Computed values

- SrMgF4 (I41/a): PBEsol me* 0.52 mₑ
- KSr2SbO (P4/mmm): PBEsol bulk elastic modulus 46 GPa
- half-Heusler ZrIrAs (F-43m): PET-OMAD-S (machine-learned potential) cell volume per atom 19 Å³ per atom
- MgCdSeS (I41md): rSCAN computed direct gap Eg,dir 1.600 eV